Simulation summary

Crystal	Space group	Case	Theory	Remark	Result
NH2 adsorbed on amorphous SiO2 with 2.1 OSiMe3 and 2.1 OH per nm²	-	non-dissociative adsorption, θ = 0.69 nm⁻²	RPBE-D3//r2SCAN+rVV10	not checked against measurements; distant slab atoms move, so it may depend on the cell's size; one small patch, and a learned potential made the glass; the surface is metastable, as it has a lower form; at best metastable, as a reacted form is lower in r2SCAN+rVV10	adsorption energy, negative when adsorption is favourable -0.48 eV
Bi-doped Ge (Fd-3m, 6.8×10²⁰ cm⁻³, 1.56 at.% substitutional Bi)	-	periodically doped with neutral impurities, r2SCAN cell parameters from before doping, excluding SOC, CB edge read at the L point	LAK on r2SCAN geometries	not checked against measurements	host-core-aligned shift of the valence band maximum (VBM) with doping -0.032 eV; valence-band-edge spectral weight after doping 99 %; Bi contribution to the valence band maximum 2.3 %; host-core-aligned shift of the conduction band minimum (CBM) with doping -0.082 eV; spectral weight retained by the conduction band edge 95 %; bismuth character of the conduction band edge 2.8 %
peroxo defect of charge +2 arising from hole self-trapping in noncrystalline Ga-Zn oxide (Ga:Zn molar ratio 1:2)	-	on atoms at most a few Å from an O site at the VB maximum, starting Zn–O bond distances 1.81/1.89/1.89 Å	DD-PBE0	a learned potential made the glass; not checked against measurements, and a related check on crystals missed; one site in one model	transition level ε(2+/0) measured down from the CBM 2.54 eV; transition level ε(2+/0) measured from the VBM 1.49 eV
the Σ61 (11 1 0)[001] symmetric tilt grain boundary in bcc W	-	-	DFT (r2SCAN)	not checked against measurements	separation work with plain, relaxed crystal surfaces as the final state 6.91 J m-2; Griffith work of fracture of the perfect crystal on the boundary planes 8.70 J m-2
cleavage of hydrogen from surface-bound CHOH, with COH and H both staying adsorbed, on Mo5Si3(110) terminated by silicon	-	-	r2SCAN+rVV10//rev-vdW-DF2	not checked against measurements	reaction energy for separately adsorbed reactants and products -0.58 eV
Si(111), with one H on each top Si atom	-	etch step (*Si)2Si(OH)2 + H2O(g) + H2O(g) → (*Si)Si(OH)3 + *SiH + H2O(g) (H2O breaking the Si-Si back bond, with a second H2O as the proton's relay; once the site has reacted with 1 H2O), 1.15 nm² cell	HSE06-D3(BJ)//r2SCAN+rVV10 with a CCSD(T) cluster correction	not checked against measurements	coadsorption energy of the two molecules before reaction (negative = bound) -0.87 eV
the reaction BH* → B* + H* on Mo(110) precovered with 10.7 F per nm²	-	1.12 nm² cell	optB88-vdW//rev-vdW-DF2	not checked against measurements; the layer rearranges into a higher form than its reference, and a lower one may exist; the layer has a lower arrangement that the search missed	reaction energy for separately adsorbed reactants and products 0.25 eV
surface-fluorinated monoclinic HfO2(-111) (F coverage: 18.3 atoms/nm²)	-	reaction Hf* + 4 F* + 4 Sn(acac)2(g) → Hf vacancy + Hf(acac)4(g) + 4 SnF(acac)(g) at a top Hf atom (originally bonded to already come out onto the surface, 6.3 Å from its site, and has 6 F), reconstructed surface, 1.31 nm² cell	rev-vdW-DF2//r2SCAN+rVV10	r2SCAN+rVV10 missed its lab check on which materials etch; the surface has many rebuilt forms, and lower ones may exist; the surface is metastable, as it has a lower form	net reaction energy per atom removed 1.55 eV
beta-SiC	-	substitutional B impurity at the Si site next to a substitutional B impurity at the C site, minimum-energy configuration at every charge state	DD-r2SCAN	not checked against measurements	transition level ε(1+/0) measured from the VBM 0.19 eV; pressure coefficient of ε(+1/0) − EV 4 meV/GPa; d[EC − ε(+1/0)]/dP -6 meV/GPa
low-density a-InGaZnO4 (ρ = 5.24 g/cm³)	-	In atom (bonded to 6 O at 2.10 to 2.26 Å), quenched structure 3, no defects	r2SCAN with semicore states	such values missed their lab check, which had only other elements; a learned potential made the glass; the sign means little, as η is near 1	C_Q(¹¹⁵In) -168 MHz
(La, V) co-doped monoclinic ZrO2 (P21/c) with 6.25% La and 6.25% V on the cation sites	-	zero external stress, random alloy modelled by one Zr28La2V2O64 SQS	r2SCAN+rVV10	-	mean Z* of La 4.37 e; mean Z* of Zr 5.35 e; mean Z* of V 5.44 e; mean Z* of O -2.65 e
hydroxylated anatase TiO2(001) (4.7 terminal OH nm⁻²)	-	reaction O-H* + Hf(NMe2)4 → O-Hf(NMe2)3* + HNMe2 (first ligand exchange), 1.28 nm² simulation cell	RPBE//r2SCAN+rVV10	not checked against measurements; charge probably enters the slab's conduction band, so it's sensitive to the k-mesh and method	E_rxn at the most stable site found (separated products vs. separated reactants) -0.54 eV
N on O's site in amorphous In-Ga-Zn oxide (In:Ga:Zn = 4:1:1)	-	charge -1, as a nitride ion, with N bonded to In at 2.13 Å, In at 2.15 Å, In at 2.18 Å, In at 2.25 Å	DFT (r2SCAN)	a learned potential made the glass	highest harmonic wavenumber of the defect with the host atoms frozen 594 cm^-1; net charge on that N (Bader partitioning) -1.53 e
rutile-structured TiO2 with 2 lanthanum substituted for titanium and 2 interstitially incorporated lithium per 8 formula units	-	lowest arrangement found, stress-free, space group Ima2, the ideal rutile cell's axes a ≤ b	DFT (LDA)	the same calculation in r2SCAN+rVV10 missed its lab check; the cell is polar, so this may be a frozen ferroelectric's response; undoped rutile TiO2 comes out much too soft	soft-mode frequency along the a axis 52 cm^-1; frequency of the soft mode polarized along b 52 cm^-1; wavenumber of the soft transverse optical phonon polarised along c 159 cm^-1; soft-mode fraction of the ionic dielectric constant along a 0.28; relative contribution of the soft mode to the lattice dielectric constant along b 0.28; soft-mode dielectric strength normalised to the sum over all polar phonons (E ∥ c) 0.12
Cu2O(100) surface bearing 5.6 bridging OH groups per nm², representing the native oxide of copper	-	reaction [C4H9S]* + HfCl4 → Cl* + [C4H9S]HfCl3 at a full inhibitor layer of butanethiol (bound by BuSH + OH* → C4H9S* + H2O; 5.6 per nm²), lateral cell area 1.43 nm², under 10 Pa of gas	transition-state theory on rev-vdW-DF2//r2SCAN+rVV10	not checked against measurements; from a constrained structure, not a true saddle; with estimated vibrations	Arrhenius activation energy referenced to the adsorbed state at 250 °C 3.96 eV; log10 k_fwd (k_fwd in s⁻¹, adsorbed reactant) at 250 °C -25.6; log10 of the reactive uptake coefficient at 250 °C -40.5
gaseous RuCl2(CO)4	-	name: tetracarbonyldichlororuthenium	PBE0-D3(BJ)//ωB97X-D3(BJ)	not checked against measurements	vertical ionisation energy (VIE) 9.43 eV; ionization energy (adiabatic) 9.09 eV; vertical first electron affinity 0.95 eV; EA (adiabatic, anion made up of loosely associated fragments) 1.74 eV; VDE of the anion (dissociated into weakly bound fragments) 3.26 eV
Y in place of Al at the 180° domain wall on (21-30) in wurtzite AlN	-	an IDB* with a kink every 2½ cells, whose step moves those kinks, at +2% biaxial strain across the polar axis, charge 0, one defect per 82 Å² of wall	LDA on r2SCAN+rVV10 geometries	not checked against measurements	binding energy of the defect to the domain wall, positive for attraction 0.164 eV; absolute domain-to-domain energy difference of the defect 0.001 eV
gas-phase reaction MoO2Br2 + cyclo[OSiH2OSiH2OSiH2OSiH2] → MoO2(OSiH2OSiH2OSiH2OSiH2Br)Br	-	second reactant: a molecular model of a siloxane ring of four Si; surface modeled: silica	transition-state theory with Eckart tunneling on ωB97M-V//ωB97X-D3(BJ)	not checked against measurements	log10 of the bimolecular rate constant in cm³/(molecule·s) at 100 °C (high-pressure limit) -29.3; log10 of the bimolecular rate constant in cm³/(molecule·s) at 200 °C (high-pressure limit) -26.6; log10 of the bimolecular rate constant in cm³/(molecule·s) at 300 °C (high-pressure limit) -24.7; log10 of the bimolecular rate constant in cm³/(molecule·s) at 400 °C (high-pressure limit) -23.4
tetragonal NbAs	I41md	freestanding 1.18 nm thick membrane with (001) surface orientation, made, thickness: 8 atomic layers, termination: asymmetric (Nb on top), adsorbate: N (ordered, top side only), coverage: 8.3 atoms/nm²	PBEsol on rescaled r2SCAN geometries	-	electronic density of states D(EF) per atom of the conducting material 0.517 states/(eV atom)
non-polar orthorhombic (Pbcn) HfO2 with Sn on 18.8% of the cation sites	-	stress-free, one quasi-random Hf26Sn6O64 cell	HSE06 on r2SCAN+rVV10 geometries	not checked against measurements	energy relative to the polar orthorhombic Pca2_1 phase -73.8 meV per formula unit
amorphous In-Ga-Zn oxide (In:Ga:Zn = 1:1:2)	-	Zn atom (neighbours O at 1.97, 1.98 and 2.17 Å; H at 1.53 Å; nearest metal Zn at 2.83 Å; 1.53 Å from the defect) at interstitial H (charge -1; as H on metal; nearest metals Zn at 1.5 Å, In at 2.0 Å, In at 3.3 Å, Zn at 3.6 Å and In at 3.7 Å)	r2SCAN ΔSCF	not checked against measurements; a learned potential made the glass; usually not the lowest form at this charge; includes a lasting rearrangement of the glass; without the cell's charged background, about 0.2 eV higher per unit of positive charge	Zn 2p core-level shift (CLS) from the mean Zn binding energy in the pristine film 0.39 eV
bixbyite In2O3	Ia-3	Ru hopping between interstitial positions, path: the lowest for long-range travel, charge +2	DFT-PBEsol	a change of spin could lower the barrier; the supercell may bias an open shell's anisotropy; not checked against measurements	ΔP_min, lowest principal value of the transition-state elastic dipole tensor less the orientational average of the ground-state one (P > 0 for expansion) 2.2 eV; second-largest eigenvalue of the migration dipole tensor P_sad − ⟨Pgs⟩, ground state averaged over its orientations, positive sign for dilation 12.2 eV; maximum eigenvalue of the elastic dipole difference P_saddle − ⟨Pgs⟩, with ⟨ ⟩ the average over orientations (positive = expansive) 13.5 eV
pristine RuAl (110) facet	-	O atom (bonded to C, and to Ru of the surface; one of 4 alike) of intact adsorbed Cr(CO)6, 1.00 nm⁻² coverage	r2SCAN on r2SCAN+rVV10 geometries	at best metastable, as a reacted form is lower	O Bader charge (ground state) -1.10 e; O Bader charge (core-hole state, incl. hole charge) -0.75 e; ΔN_Bader of the adsorbate (core-hole state minus ground state, overestimates charge transfer) 0.89
gaseous La(SH)	-	name: (sulfanyl)lanthanum	ωB97X-D3(BJ)	-	ZPE correction 0.198 eV